Computed values

gaseous SbHMe2, name: hydridodimethylantimony / ωB97M-V//ωB97X-D3(BJ) (remark: not checked against measurements) / vertical ionization energy 8.73 eV / adiabatic ionization potential 8.22 eV
gaseous SiMe3Et, name: ethyltrimethylsilane / r²SCAN-D4//ωB97X-D3(BJ) (remark: not checked against measurements) / vertical ionization energy 9.50 eV / adiabatic ionization potential 8.52 eV
gaseous ZnEt(NHMe), name: ethyl(methylamido)zinc / CCSD(T)//ωB97X-D3(BJ) (remark: not checked against measurements) / vertical ionization energy 8.08 eV / adiabatic ionization potential 7.86 eV
gaseous Co(CO)(NO)(PH3), name: carbonyl(nitrosyl)(phosphine)cobalt / r²SCAN-D4//ωB97X-D3(BJ) (remark: not checked against measurements; not a one-electron transition, so may not be a spectrum's first strong band) / vertical ionization energy 7.39 eV
gaseous C2H5, name: ethyl radical / CCSD(T)//ωB97X-D3(BJ) (remark: not checked against measurements) / vertical ionization energy 8.54 eV
gaseous [GaBr3]2, name: gallium tribromide dimer / ωB97M-V//ωB97X-D3(BJ) / vertical ionization energy 10.63 eV
gaseous TiF(OH), name: fluoro(hydroxo)titanium / B2GP-PLYP-D3(BJ)//ωB97X-D3(BJ) (remark: not checked against measurements) / vertical ionization energy 7.47 eV / adiabatic ionization potential 7.30 eV
gaseous HfF4(OMe2), name: (dimethyl ether)tetrafluorohafnium / PBE0-D3(BJ)//ωB97X-D3(BJ) (remark: not checked against measurements) / vertical ionization energy 11.53 eV / adiabatic ionisation potential (AIP) for forming the cation as weakly bound fragments 10.12 eV